First-principles data

| Formula | System | Functional | Remark | AIM atomic charge of the reacting Si at the TS geometry [e] | AIM atomic charge of the reacting O at the TS geometry [e] | AIM atomic charge of the reacting C at the TS geometry [e] | AIM atomic charge of the reacting F at the TS geometry [e] |
|---|---|---|---|---|---|---|---|
| a-SiO2 with 4.1 surface OH sites per nm² | etch step (*O)2SiF2 + CHF3(g) → (*O)SiF3 + *OCHF2 (CHF3 breaking the Si-O back bond; once the site has reacted with 1 HF), central Si with r(Si–F) = 1.57, 1.58 Å and r(Si–O) = 1.60, 1.61 Å before reaction, scissile bond 1.61 Å, A_cell = 1.45 nm² | r²SCAN+rVV10 | one patch of a glass that a learned potential made; one site of one small amorphous model; the saddle may be that of another motion; the surface is metastable, as it has a lower form; charges from the smooth valence density | 3.29 | -1.57 | 1.62 | -0.84 |